compound  symmetry  functional  result
Hf6AuSn2  P-62m  r2SCAN  unscreened free-carrier plasma energy ħω_p 3.65 eV; lowest principal unscreened plasma frequency 1.75 eV; lowest plasmon energy ħω_pl 15.94 eV; plasmonic FOM (−Re ε/Im ε) at 633 nm 0.01; solar absorptance of an opaque sample 45 %; light transmittance τ_v of a 10 nm layer 24 %
orthorhombic MnB2  Pmmn, orthorhombic  r2SCAN  unscreened free-carrier plasma energy ħω_p 2.18 eV; solar absorptance of an opaque sample 53 %; light transmittance τ_v of a 10 nm layer 23 %; average interband ε₂ between 800 and 2500 nm 21
tetragonal LaRhPdP2  P4/nmm, tetragonal  r2SCAN  unscreened free-carrier plasma energy ħω_p 4.26 eV; lowest principal unscreened plasma frequency 2.76 eV; lowest plasmon energy ħω_pl 16.49 eV; plasmonic FOM (−Re ε/Im ε) at 633 nm 0.06; solar absorptance of an opaque sample 49 %; light transmittance τ_v of a 10 nm layer 42 %
tetragonal CeCoGe  P4/nmm, tetragonal  r2SCAN  unscreened free-carrier plasma energy ħω_p 2.65 eV; lowest principal unscreened plasma frequency 2.19 eV; lowest plasmon energy ħω_pl 15.03 eV; plasmonic FOM (−Re ε/Im ε) at 633 nm 0.13; solar absorptance of an opaque sample 49 %; light transmittance τ_v of a 10 nm layer 34 %